With ωB97X-D3(BJ), we obtain for the bimolecular gas-phase exchange RuOF₄ + Si₂H₆ → RuH(O)F₃ + SiH₃SiH₂F a Ru-F distance (reacting bond in the first reactant) of 1.83 Å, a Ru-F Mayer bond order (reacting bond in the first reactant) of 0.83, a Hirshfeld charge on the Ru in the first reactant of 1.00 e, a Si-H distance (reacting bond in the second reactant) of 1.49 Å, a Si-H Mayer bond order (reacting bond in the second reactant) of 0.95 and a Hirshfeld charge on the Si at the reaction site in the second reactant of 0.2 e.

Calculations on gaseous RuOF4 with PBE0-D3(BJ) yield a Ru-F distance (centre to ligand) of 1.828 Å, a Ru-O distance (centre to ligand) of 1.591 Å, an intrinsic atomic orbital charge on the central Ru of 2.05 e and a Bader charge on the central Ru of 2.50 e.

With ωB97X-D3(BJ), we obtain for gaseous RuFCl2 (name: dichlorofluororuthenium) a Ru-F distance of 1.848 Å, a shortest Ru-Cl distance (center to ligand) of 2.170 Å, a longest Ru-Cl distance (center to ligand) of 2.196 Å, a Cl-Ru-Cl angle of 103 degrees, a smallest Cl-Ru-F angle of 103 degrees and a largest Cl-Ru-F angle of 154 degrees.

With ωB97X-D3(BJ), we obtain for gaseous RuF (name: ruthenium monofluoride) a Ru-F distance of 1.915 Å.